With DFT-HSE06, we obtain for a Sb-for-Zr substitution (Sb_Zr) in baddeleyite (ZrO2) (charge 0, spin 1/2, about C1 symmetry, nucleus: O with 1 Sb at 2.01 Å and 2 Zr at 2.07 to 2.17 Å, 2.01 Å from the atom with the most spin) (remark: this charge is never the stable one) a Np↑ − Np↓ in the atom's PAW sphere of 0.061 electrons.